## HgMgSe4Zn2 [P-4m2, #115], -1.5% (001) biaxial strain
HSE results
lowest q = 0 optical phonon frequency ν_opt (minus sign if imaginary): 30.56 cm-1